Compound	Symmetry	Case	observed	Method	Result
SnZnCu2Se2Te2	C2	+0.75% uniaxial strain along [001]	-	r²SCAN	lattice constant a 13.19 Å; lattice constant b 5.895 Å; lattice constant c 5.946 Å; density 5.818 g/cm³; mean distance to the nearest neighbour 2.490 Å; shortest distance from Se to its first shell of neighbours 2.420 Å
In3Al2N2As3	R3m	-	-	r²SCAN	lattice constant a 3.872 Å; lattice constant c 47.70 Å; density 5.237 g/cm³; mean distance to the nearest neighbour 2.255 Å; shortest distance from In to its first shell of neighbours 2.157 Å; longest distance from In to its first shell of neighbours 2.590 Å
Na2CO3	P6_3/mmc	-1.5% biaxial strain in the (0001) plane	unstrained Na2CO3 (natrite, C2/m): density 2.54 g/cm³; unstrained Na2CO3 (α, Na2SO4(I) type, P63/mmc): a = 5.22, c = 6.75 Å (high-temperature hexagonal phase)	HSE06	lattice constant a 5.140 Å; lattice constant c 6.382 Å; density 2.411 g/cm³; mean distance to the nearest neighbour 1.669 Å; shortest distance from Na to its first shell of neighbours 2.323 Å; longest distance from Na to its first shell of neighbours 2.578 Å
In2AgNi2Co3	R3m	-	-	r²SCAN	lattice constant a 4.294 Å; lattice constant c 21.35 Å; density 9.230 g/cm³; mean distance to the nearest neighbour 2.547 Å